When ordered HgTe0.5Se0.5 (space group Cmmm, No. 65) (start: HSE06) is calculated with G₀W₀@HSE06 with spin-orbit coupling, the margin of the class by G0W0 is 0.23 eV, the inversion energy by G0W0 (negative if inverted) is -0.23 eV and the lasting inversion energy by G0W0 is -0.23 eV.
We ran G₀W₀@HSE06 with spin-orbit coupling on chalcopyrite ZnGeSb2 (start: HSE06) and found that its margin of the class by G0W0 is 0.36 eV and its inversion energy by G0W0 (negative if inverted) is 0.36 eV.
When Na2Hg2Te3 (space group R-3m, No. 166) (start: r²SCAN) is calculated with G0W0's levels and their symmetry (from r2SCAN, with HSE06's spin-orbit coupling), the margin of the class by G0W0 is 0.13 eV and the inversion energy by G0W0 (negative if inverted) is -0.18 eV.
When YPtBi (space group F-43m) (start: HSE06) is calculated with G₀W₀@HSE06 with spin-orbit coupling, the margin of the class by G0W0 is 0.95 eV, the inversion energy by G0W0 (negative if inverted) is -0.95 eV and the lasting inversion energy by G0W0 is 0.00 eV.
When Bi4PoTe4Se (space group P2/m, No. 10) (start: HSE06) is calculated with G₀W₀@HSE06 with spin-orbit coupling, the margin of the class by G0W0 is 0.31 eV, the inversion energy by G0W0 (negative if inverted) is -0.53 eV and the lasting inversion energy by G0W0 is -0.31 eV.
We ran G₀W₀@HSE06 with spin-orbit coupling on Na2HgGe (space group P63/mmc) (start: HSE06) and found that its margin of the class by G0W0 is 0.33 eV.
When AgHgGa3Sb4 (space group P-43m, No. 215) (start: HSE06) is calculated with G₀W₀@HSE06 with spin-orbit coupling, the margin of the class by G0W0 is 0.74 eV, the inversion energy by G0W0 (negative if inverted) is -1.27 eV and the lasting inversion energy by G0W0 is -0.74 eV.
When Pb2PoS (space group P6_3/mmc, No. 194) (start: HSE06) is calculated with G₀W₀@HSE06 with spin-orbit coupling, the margin of the class by G0W0 is 0.52 eV, the inversion energy by G0W0 (negative if inverted) is -0.52 eV and the lasting inversion energy by G0W0 is -0.52 eV.
We ran G₀W₀@HSE06 with spin-orbit coupling on Ba2Sr4Pb2NF (space group Cmmm, No. 65) (start: HSE06) and found that its margin of the class by G0W0 is 0.13 eV.
We ran G₀W₀@HSE06 with spin-orbit coupling on CdAu2GeTe4 (space group I-4, No. 82) (start: HSE06) and found that its margin of the class by G0W0 is 0.03 eV and its inversion energy by G0W0 (negative if inverted) is -0.37 eV.
We ran G0W0's levels and their symmetry (from r2SCAN, with HSE06's spin-orbit coupling) on MgPdTe (space group F-43m, No. 216) (start: r²SCAN) and found that its margin of the class by G0W0 is 0.59 eV and its inversion energy by G0W0 (negative if inverted) is -1.48 eV.
When SrCaAu2As2 (space group Pmma, No. 51) (start: HSE06) is calculated with G₀W₀@HSE06 with spin-orbit coupling, the margin of the class by G0W0 is 0.65 eV, the inversion energy by G0W0 (negative if inverted) is -0.65 eV and the lasting inversion energy by G0W0 is -0.65 eV.
We ran G₀W₀@HSE06 with spin-orbit coupling on LiBi2 (space group C2/m) (start: HSE06) and found that its margin of the class by G0W0 is 0.05 eV, its inversion energy by G0W0 (negative if inverted) is -1.09 eV and its lasting inversion energy by G0W0 is -0.05 eV.